First-principles data

Compound  Space group  Case  Functional  Work function φ [eV]
Mg2Rh  Cmcm, No. 63  (110) slab, thickness t = 12.4 Å  GGA-PBEsol  3.63